Li2SrI4 in Pnma, No. 62 / HSE / computed band gap: 4.24 eV
In6IrO12 in R-3 / r²SCAN / magnetic moment per atom: 0.00 Bohr magnetons per atom
Sc9Al3N2 in P-3m1, No. 164 / r²SCAN (remark: the magnetic order is undecided) / magnetic moment per atom: 0.13 Bohr magnetons per atom
ScCdSn in I4/mmm, No. 139 / r2SCAN+rVV10 / mean atomic volume: 22.5 A^3/atom
Fe14InSi in P4/mmm / r²SCAN / crystal density: 7.71 g/cc / energy above the convex hull of competing phases: 130 meV/atom / E_coh per atom: 4.46 eV per atom / electronic density of states at the Fermi level N(EF): 0.58 per eV per atom
NaY(SeO4)2 in I-4 / r²SCAN / magnetic moment per atom: 0.00 Bohr magnetons per atom
Na6MgCl8 Suzuki phase / r2SCAN+rVV10 / crystal density: 2.18 g/cc / energy above the convex hull of competing phases: -1 meV/atom / E_coh per atom: 3.44 eV per atom
Sc5S7 in C2/m, (20-3) surface / GGA-PBEsol / work function: 4.58 eV
CsCd4As3 in P4/mmm / HSE / computed band gap: 0.83 eV
hexagonal perovskite barium nickelate / r2SCAN+U+rVV10 / B0: 104 GPa
Sr3Ga2O6 in I4/mmm, No. 139 / r²SCAN / electron DOS mass: 0.43 m₀ / density of states effective mass of holes mdh: 2.26 m₀ / closest approach in energy of the next band to the lowest conduction band in the vicinity of the CBM: 1.56 eV / electron effective mass in the lightest direction: 0.32 m₀ / heaviest principal electron mass: 0.89 m₀ / magnitude of the exchange splitting of the conduction band edge: 0.00 eV
GaTiTaO6 in P42nm, No. 102, vacant oxygen site (VO) / r2SCAN, against HSE06's band edges / deepest defect level measured from the nearest band edge: 0.49 eV
Sr3Ga3SbSi2O14 in P321, No. 150 / r²SCAN / magnetic moment per atom: 0.00 Bohr magnetons per atom
InGa4Sb5 in R3m, No. 160, cadmium dopant on a gallium site (CdGa) / the study of a defect (r2SCAN+rVV10, against HSE06's band edges) / defect formation energy E_f (EF at midgap, most favorable chemical potentials): 0.12 eV
ScZr2Si2(210) in P4/mbm, No. 127 / r²SCAN / surface formation energy: 1.98 J/m²
LaAsO3 in P21/c, No. 14 / r2SCAN+rVV10, averaged at 300 K / ⟨mh*⟩: 2.80 m₀